First-principles data

Task: estimate the r²SCAN result for TiNbCu<sub>4</sub>Al<sub>2</sub> (space group P4/mmm) (superlattice with a 1 + 1 repeat).
Answer: volume 13.7 Å³ per atom

Q: What does GGA-PBEsol give for Rb2CuAuC4 (space group P4/mmm) (1 + 1 superlattice)?
A: The electron effective mass is 0.43 electron masses.